First-principles data

* Mg/O co-substituted zinc-blende Al₀.₇₅Sc₀.₂₅N with cation-site Mg and anion-site O fractions of 2.08% and 2.08% respectively, stress-free, one quasi-random Al35Sc12MgN47O cell: r2SCAN meta-GGA (remark: not checked against measurements) relative energy (wurtzite phase = 0) 102.0 meV per formula unit
* h-BN [P63/mmc], vacancy of N, at the measured lattice, charge 0, spin 1/2, about Cs symmetry, nucleus: N with 3 B at 1.44 to 1.48 Å, 2.81 Å from the atom with the most spin, mean of 2 alike: DD-PBE0 on HSE06 geometries isotropic hyperfine parameter A_iso of ¹⁴N -1.96 MHz, ¹⁴N anisotropic hyperfine constant b (A∥ = a + 2b) 0.27 MHz, CQ(¹⁴N) 0.89 MHz, atomic spin population (Voronoi partitioning) 0.004 electrons